Computed values

N2H4 adsorbed on Ru(10-15) precovered with 2.4 Me-amd per nm², 1.69 nm² cell, Me-amd: N,N'-dimethylacetamidinate by RPBE//rev-vdW-DF2 (remark: the same calculation in rev-vdW-DF2 missed its lab check on clean surfaces) => adsorbate binding energy (negative = attractive) -0.28 eV